With ΔSCF with PBEsol, we obtain for {Ca9Y3}[Sc8](Si9Al3)O48:Ce an emission energy of 2.433 eV. Calculations on {Ca9Y3}[Al8](Si9Al3)O48:Ce with ΔSCF with PBEsol yield an emission energy of 2.461 eV. With VASP (PBE), we obtain for cerium-doped {Y7Ca5}[Mg5Hf3](Si7Al5)O48 garnet an emission energy of 2.338 eV and a vibrational width at 300 K of 238 meV.